Li3Tl2Cd6InTe4Se8 (space group P2) was studied in r2SCAN+rVV10, where its heat of formation equals -0.69 eV atom⁻¹.
Y2Pb3O2 (yttrium lead oxide) (space group No. 139) was studied in r2SCAN, where its heat of formation equals -1.96 eV atom⁻¹.
Hf8Zr13Nb6N27 (hafnium zirconium niobium nitride) (space group No. 225) was studied in r2SCAN, where its heat of formation equals -1.75 eV atom⁻¹.
LiFe5As4 (lithium iron arsenide) (space group No. 12) was studied in r2SCAN, where its heat of formation equals -0.18 eV atom⁻¹.
Within r2SCAN+rVV10, SrEr2Te4 (strontium erbium telluride) (space group No. 166) is found to have a heat of formation of -1.69 eV atom⁻¹.
Within r2SCAN, Na5WSbS8 (space group I-4) is found to have a heat of formation of -0.96 eV atom⁻¹.
Within r2SCAN, Ta2FeAl3 (space group P63/mmc) is found to have a heat of formation of -0.37 eV atom⁻¹.
Mg2HfSn3I14 (space group P1) was studied in HSE06, where its heat of formation equals -0.85 eV atom⁻¹.
Within r2SCAN, Y2ScIrO6 (yttrium scandium iridium oxide) (space group No. 14) is found to have a heat of formation of -3.06 eV atom⁻¹.
Within r2SCAN+rVV10, NaAlSiTeSe3 (space group No. 1) is found to have a heat of formation of -0.81 eV atom⁻¹.
Within HSE06, Zn2Ta2NF11 (space group No. 5) is found to have a heat of formation of -2.81 eV atom⁻¹.
Ca7Zn8NiO16 (calcium zinc nickel oxide) (space group No. 31) (non-spin-polarized) was studied in r2SCANh, where its heat of formation equals -2.24 eV atom⁻¹.